With SevenNet-0 (machine-learned potential), we obtain for Cs2NaNbOF5 (space group I4mm) a formation energy of -2.77 eV/atom.

With PBEsol, we obtain for La2Bi4O8BrCl (space group I4/mmm, #139) a formation energy of -2.08 eV/atom.

With PBEsol, we obtain for InGeP (space group P3m1, #156) a formation energy of -0.11 eV/atom.

Calculations on LuAuSSe (space group C2/m) with PBEsol yield a formation energy of -1.10 eV/atom.